DFT results

- Ni₂Si in Pnma, boron diffusing interstitially: r2SCAN+rVV10 on rescaled r2SCAN geometries (remark: not checked against measurements; reaching this path from the most stable site may cost more) energy barrier to diffusion parallel to the (100) plane uncorrected for zero-point vibrations 0.97 eV, ZPE-corrected (100) in-plane migration barrier (ZPE from r2SCAN) 0.94 eV